DFT results

Formula; System; Theory; Remark; Result
In-Zn-O in the amorphous phase (In:Zn at. ratio 1:5); "Zn atom (bonded to 4 O; 3.73 Å from the defect) at an O vacancy holding one H (charge +1; as H on metal; the missing O was bonded to 1 In and 3 Zn; nearest metals In at 2.0 Å, Zn at 2.1 Å, Zn at 2.3 Å, Zn at 3.1 Å and Zn at 3.2 Å)"; LAK on r²SCAN geometries; "such values missed their lab check; a learned potential made the glass"; ⁶⁷Zn quadrupole coupling C_Q (eQV_zz/h) 18.9 MHz
amorphous In-Zn oxide (In:Zn = 1:2); Zn atom (bonded to 4 O at 1.96 to 2.08 Å), defect-free, quenched sample 6; r²SCAN with semicore states; "such values missed their lab check; a learned potential made the glass"; ⁶⁷Zn quadrupole coupling C_Q (eQV_zz/h) -18.8 MHz
Ga-Zn-O in the amorphous phase (Ga:Zn at. ratio 1:5); "Zn atom (bonded to 4 O; 2.47 Å from the defect) at interstitial H (charge +1; as a hydroxyl; nearest metals Zn at 2.4 Å, Zn at 2.5 Å, Zn at 2.5 Å, Zn at 2.6 Å and Zn at 2.8 Å)"; LAK on r²SCAN geometries; "such values missed their lab check; a learned potential made the glass; includes a lasting rearrangement of the glass"; ⁶⁷Zn quadrupole coupling C_Q (eQV_zz/h) 18.1 MHz
Ga-Zn-O in the amorphous phase (Ga:Zn at. ratio 1:2); Zn atom (bonded to 4 O at 1.94 to 2.06 Å), defect-free, melt-quenched sample 3; LAK on r²SCAN geometries; "such values missed their lab check; a learned potential made the glass"; ⁶⁷Zn quadrupole coupling C_Q (eQV_zz/h) 18.4 MHz
Ga-Zn-O in the amorphous phase (Ga:Zn at. ratio 1:1); "Zn atom (bonded to 4 O; to 5 O without the defect; 2.30 Å from the defect) at an O vacancy holding one H (charge +1; as H on metal; the missing O was bonded to 1 Ga and 2 Zn; nearest metals Zn at 2.0 Å, Ga at 2.1 Å, Zn at 2.3 Å, Ga at 2.9 Å and Ga at 3.2 Å)"; r2SCAN meta-GGA; "such values missed their lab check; a learned potential made the glass"; "⁶⁷Zn quadrupole coupling C_Q (eQV_zz/h) 14.6 MHz; asymmetry parameter of the nuclear quadrupole interaction 0.87"